First-principles data

ligand-exchange pathway from HfH3I + BH3 to HfH4 + BH2I in the gas phase
functional: ωB97X-D3(BJ)
Hf-H distance (new bond, first product): 1.85 angstrom
Mayer bond order of the new Hf-H bond in the first product: 0.96
Hirshfeld atomic charge of hafnium in product 1: 0.76 e
B-I distance (new bond, second product): 2.10 angstrom
second-product Mayer bond order for the newly created B–I bond: 1.36
Hirshfeld charge of the boron atom in the second product: 0.12 e

4H-CSi, scandium-on-silicon substitution adjacent to a vanadium-on-silicon substitution, 4H polytype, charge +1, spin 1/2, on the quasi-cubic site of Si and the quasi-cubic site of Si, about C1 symmetry, nucleus: Si with 4 C at 1.86 to 1.88 Å, 1.86 Å from the atom with the most spin
functional: r2SCAN on HSE06 geometries
remark: the isotropic part lacks core polarization
²⁹Si a_iso: 25.9 MHz
anisotropic ²⁹Si hyperfine constant b (A∥ = a + 2b): -0.99 MHz

monoclinic HfO2 in P21/c, C on O's site next to Si on Hf's site, charge -1, spin 1/2, on the O site with 4 Hf at a mean 2.20 Å, about C1 symmetry, nucleus: Hf with 6 O at 2.05 to 2.30 Å and 1 C at 2.51 Å, 2.51 Å from the atom with the most spin
functional: r2SCAN on HSE06 geometries
remark: this charge is never the stable one; the isotropic part lacks core polarization
¹⁷⁷Hf isotropic hyperfine parameter a_iso: 16.8 MHz
¹⁷⁷Hf anisotropic hyperfine parameter b (A∥ = a + 2b): 2.39 MHz

the reaction TiBr4* + SiI3* → TiBr3* + SiBrI3* on Si-terminated TiSi(210) (axes b < c < a)
functional: rev-vdW-DF2
remark: this method missed its lab check; an adsorbate has partly split; close to its periodic image, so may depend on the cell's size
reaction barrier referenced to the separately adsorbed reactants: 1.15 eV

amorphous In-Zn oxide (In:Zn = 2:1), In atom (bonded to 6 O; 4.00 Å from the defect) at an O vacancy (charge +2; the missing O was bonded to 3 In; nearest metals In at 2.0 Å, In at 2.5 Å, In at 3.4 Å, In at 3.5 Å and In at 3.7 Å)
functional: r2SCAN
remark: such values missed their lab check, which had only other elements; a learned potential made the glass; the sign means little, as η is near 1
¹¹⁵In quadrupole coupling C_Q (eQV_zz/h): 171 MHz
ηQ: 0.96

CoSi2 in Fm-3m, iridium diffusion by exchange with a vacancy, on Co's site, paired with a vacancy of Co, rich limits set by the pure elements or spontaneous vacancies, ignoring other compounds
functional: r2SCAN
remark: this method missed its lab check; an upper bound; diffusion in real samples may be far faster
Ea for diffusion, equilibrium cv, Co-rich: 4.49 eV
Ea for diffusion, equilibrium cv, Si-rich: 3.26 eV

α-Al2O3 with a hydroxylated (1-102) facet carrying terminal OH at 4.1 nm⁻² and bridged OH at 4.1 nm⁻², O atom (bonded to C, and to Al of the surface; accepting an H bond from O) of intact adsorbed acetic acid, coverage 0.82 per nm²
functional: r2SCAN on r2SCAN+rVV10 geometries
remark: a bond of the surface opens
Bader effective charge of oxygen in the ground state: -1.39 e
final-state Bader charge of O, including the core-hole charge: -0.78 e
number of electrons gained by the adsorbate on core-hole formation from Bader analysis, which overestimates the charge transfer: 0.26

zinc-blende InP, silver-on-indium substitution (Ag_{In}), net spin 2 μB at charge 0 and 1 μB at charge -1
functional: HSE06
(1−/0) charge transition level above the VBM: 0.34 eV
(1−/0) charge transition level below the CBM: 1.01 eV